Computed values

PBE+D4 gives a neutral As antisite on the Al site (AsAl) (site 4 of 4) in Al₄Ga₂PAs₅ (Cm, monoclinic) (36-atom cell, from the pure elements) (remark: doubtful: it includes the strain energy of another functional's geometry) a formation energy of 2.31 eV.